{"formula": "intermetallic MgTiIrGa", "sg": "No. 216", "xc": "r²SCAN", "average phonon frequency of the Mg atoms [cm-1]": 299, "average phonon frequency of the Ti atoms [cm-1]": 237, "average phonon frequency of the Ir atoms [cm-1]": 91, "average phonon frequency of the Ga atoms [cm-1]": 141}